First-principles data

ScSbO4 in I41/a by HISS -> electron band mass 0.49 mₑ
Mg$_{2}$ZnIn in No. 65 by DFT (PBEsol) -> bulk modulus 49 GPa
MgRuGa in No. 47, (100) plane strained biaxially by +2.4% by r²SCAN+rVV10 -> near-Fermi-level density of states (DOS, window half-width ≈ 0.2 eV) 0.664 states/eV per atom, average electron speed at the Fermi level 4.278 10⁵ m/s, ΔE vs. the undeformed cell 7.491 meV/atom, mean in-plane normal stress in the tension-positive convention 2.626 GPa
Lu2HfO5 in C2/c by AK13 -> electron band mass 1.82 mₑ